DFT results

GaTl$_{2}$Zr [I4/mmm, #139] was studied in HSE, where its formation energy equals -0.10 eV per atom.